Calculated properties

| crystal | space group | functional | result |
|---|---|---|---|
| tetragonal Lu2MnO2Se2 | P-4m2 | r2SCAN meta-GGA | valence-band separation E_v1 − E_v2 within the VBM spin channel 0.20 eV |
| monoclinic CoO7P2Zn | P2_1/c | r2SCAN+U | valence-band separation E_v1 − E_v2 within the VBM spin channel 0.09 eV |
| tetragonal Mg4N5Pu | I4/m | r2SCAN meta-GGA | valence-band separation E_v1 − E_v2 within the VBM spin channel 0.00 eV |
| tetragonal AgCuF6Fr2 | I4/mmm | r2SCAN meta-GGA | valence-band separation E_v1 − E_v2 within the VBM spin channel 0.14 eV |
| rhombohedral Ce3LaNa4S8 | R-3m | r2SCAN meta-GGA | valence-band separation E_v1 − E_v2 within the VBM spin channel 0.00 eV; energy separation between the spin-up and spin-down valence-band maxima 0.03 eV |
| monoclinic C10H10Br4Cl2CuN2 | C2/c | r2SCAN+rVV10 | valence-band separation E_v1 − E_v2 within the VBM spin channel 0.00 eV |
| K2NpBr4Cl2 | C2/m | r2SCAN+rVV10 | valence-band separation E_v1 − E_v2 within the VBM spin channel 0.00 eV |
| trigonal NiO6TeTi | P-31c | r2SCAN+U | valence-band separation E_v1 − E_v2 within the VBM spin channel 0.09 eV |